{"formula": "Ag2CdGeSe3Te", "sg": "Cm", "case": "(010) surface, 8.4 Å film", "xc": "HISS", "ionization potential (IP) [eV]": 6.5}
{"formula": "AlGa2As3", "sg": "C2", "case": "(100) surface plane, 6.0 Å thick", "xc": "HSE06", "ionization potential (IP) [eV]": 5.5}